Task: estimate the Band-to-band tunnelling model with HSE06 gap and PBE momentum matrix elements result for 3C-BN (thickness 10 µm, doping 1e16 cm⁻³) (remark: an upper limit).
Answer: log10 tunnel current at BV -20 A/cm²

Task: estimate the VASP (PBE) result for a 10-µm-thick 3C-C drift layer doped to 1 × 10¹⁶ cm⁻³ (remark: an upper limit).
Answer: log10 tunnel current at BV -20 A/cm²

Q: What does Band-to-band tunnelling model with HSE06 gap and PBE momentum matrix elements give for a 3C-GaN voltage-blocking layer 32 µm thick with a dopant concentration of 2·10¹⁵ cm⁻³ (remark: an upper limit)?
A: The log10 tunnel current at BV is -20 A/cm².